Crystal & Space group & Method & Intensity reflection coefficient at 450 nm [%] & Intensity reflection coefficient at 550 nm [%] & Intensity reflection coefficient at 633 nm [%] & Intensity reflection coefficient at 650 nm [%] \\
\hline
hexagonal InGa2 & #194 & r2SCAN meta-GGA & 92 & 92 & 92 & 91 \\
Hf3Ru4Ga & R-3m & r2SCAN meta-GGA & 49 & 46 & 47 & 49 \\
tetragonal La2PdAl4Ge2 & #139 & r2SCAN meta-GGA & 49 & 43 & 44 & 45 \\
tetragonal Ca5AuIn4 & #123 & r2SCAN meta-GGA & 55 & 57 & 66 & 67 \\
ScSi2 & I41/amd & r2SCAN meta-GGA & 49 & 52 & 53 & 53 \\
monoclinic La3Zn4Si2 & #12 & r2SCAN meta-GGA & 42 & 49 & 51 & 51 \\
Ca2AgAu4Ge3 & P-4m2 & r2SCAN meta-GGA & 48 & 57 & 56 & 56 \\
tetragonal ScAu4Zn3 & #123 & r2SCAN meta-GGA & 57 & 63 & 66 & 67 \\
tetragonal In3SbTe2 & #139 & r²SCAN+rVV10 & 59 & 57 & 51 & 49 \\
trigonal Y3As2S & #164 & r2SCAN meta-GGA & 32 & 25 & 23 & 23 \\
orthorhombic Ca4Pd3Ag & #25 & r2SCAN meta-GGA & 48 & 55 & 60 & 61 \\
orthorhombic Cu5ZnSi & #63 & r2SCAN meta-GGA & 60 & 65 & 65 & 65 \\
monoclinic TiIrSe4 & #12 & r²SCAN+rVV10 & 38 & 36 & 42 & 43 \\
tetragonal Ba2RhZn4 & #139 & r2SCAN meta-GGA & 37 & 37 & 37 & 37 \\
LaNi5Zn7 & Imm2 & r2SCAN meta-GGA & 55 & 59 & 61 & 61 \\
tetragonal Ba2AgAl3Ge4 & #115 & r2SCAN meta-GGA & 53 & 52 & 52 & 52 \\
tetragonal La5SnSb4 & #87 & r²SCAN+rVV10 & 35 & 32 & 33 & 33 \\
tetragonal Ba2Pt3ZnGa4 & #115 & r2SCAN meta-GGA & 51 & 62 & 59 & 60 \\
tetragonal LaPdCuP2 & #119 & r2SCAN meta-GGA & 49 & 47 & 45 & 46 \\
orthorhombic Pd8AgGe2 & #71 & r2SCAN meta-GGA & 56 & 61 & 65 & 66 \\
orthorhombic PtCu2Au & #47 & r2SCAN meta-GGA & 57 & 63 & 66 & 66 \\
PuAuBi2 & P4/nmm & r²SCAN+rVV10 & 57 & 59 & 58 & 57 \\
orthorhombic FeNi2 & #63 & r2SCAN meta-GGA & 62 & 65 & 66 & 65 \\
tetragonal Co4ZnAl5 & #123 & r2SCAN meta-GGA & 46 & 54 & 51 & 52 \\
Y2Ni3CuAs4 & P-4m2 & r2SCAN meta-GGA & 49 & 51 & 50 & 50 \\
monoclinic ZrPt2Cu2 & #12 & r2SCAN meta-GGA & 52 & 53 & 52 & 52 \\
orthorhombic ScAlB4 & #65 & r2SCAN meta-GGA & 44 & 45 & 50 & 51 \\
tetragonal Ni5Cu2SiB2 & #127 & r2SCAN meta-GGA & 46 & 54 & 64 & 65 \\
tetragonal ScZr2Ti2 & #127 & r2SCAN meta-GGA & 59 & 60 & 61 & 62 \\
orthorhombic Ag5Au2Sn & #55 & r2SCAN meta-GGA & 73 & 78 & 78 & 78 \\
hexagonal Sm3TiSb5 & #193 & r²SCAN+rVV10 & 49 & 51 & 54 & 53 \\
monoclinic Ba2Ru2Si2C & #12 & r2SCAN meta-GGA & 39 & 38 & 37 & 37 \\